Calculated properties

interstitial K in amorphous Ru80P20, starting positions at the largest voids, after relaxation, mean over sites by r²SCAN (remark: this method missed its lab check; a learned potential made the glass; a lower path may be missing; single hops understate the barrier to diffusion) → barrier of the easiest single hop 1.95 eV
interstitial Sb in amorphous Ta50N32O18, starting positions at the largest voids, after relaxation, mean over sites by r²SCAN (remark: this method missed its lab check; a learned potential made the glass; the glass settled further at some sites; single hops understate the barrier to diffusion) → barrier of the easiest single hop 2.24 eV, solution energy at the easiest hop's saddle (against bulk Sb) 3.37 eV
interstitial In in amorphous Pd80Si20, starting positions at the largest voids, after relaxation, mean over sites by PBEsol on r2SCAN geometries (remark: the same calculation in r2SCAN missed its lab check; a learned potential made the glass; single hops understate the barrier to diffusion) → barrier of the easiest single hop 1.05 eV
interstitial Ga in amorphous Ni55W45, starting positions at the largest voids, after relaxation, mean over sites by RPBE on r2SCAN geometries (remark: the same calculation in r2SCAN missed its lab check; a learned potential made the glass; other atoms move most in some hops; single hops understate the barrier to diffusion) → barrier of the easiest single hop 2.03 eV
interstitial Sb in amorphous MoN, starting positions at the largest voids, after relaxation, mean over sites by PBEsol on r2SCAN geometries (remark: the same calculation in r2SCAN missed its lab check; a learned potential made the glass; some hops end in hardly any well; single hops understate the barrier to diffusion) → barrier of the easiest single hop 2.32 eV
an extra K atom in amorphous Ta4N, relaxed from the largest voids, mean over sites by r²SCAN (remark: this method missed its lab check; a learned potential made the glass; some hops end in hardly any well; single hops understate the barrier to diffusion) → barrier of the easiest single hop 2.00 eV, solution energy at the easiest hop's saddle (against bulk K) 6.79 eV
an extra La atom in amorphous Ta75Si25, relaxed from the largest voids, mean over sites by r²SCAN (remark: this method missed its lab check; a learned potential made the glass; other atoms move most in some hops; single hops understate the barrier to diffusion) → barrier of the easiest single hop 2.27 eV, solution energy at the easiest hop's saddle (against bulk La) 5.49 eV
interstitial B in amorphous Ta50C25N25, starting positions at the largest voids, after relaxation, mean over sites by RPBE on r2SCAN geometries (remark: the same calculation in r2SCAN missed its lab check; a learned potential made the glass; single hops understate the barrier to diffusion) → barrier of the easiest single hop 0.95 eV, solution energy at the easiest hop's saddle (against bulk B) 1.02 eV
an extra K atom in amorphous TiB2, relaxed from the largest voids, mean over sites by RPBE on r2SCAN geometries (remark: the same calculation in r2SCAN missed its lab check; a learned potential made the glass; single hops understate the barrier to diffusion) → barrier of the easiest single hop 3.60 eV, solution energy at the easiest hop's saddle (against bulk K) 7.96 eV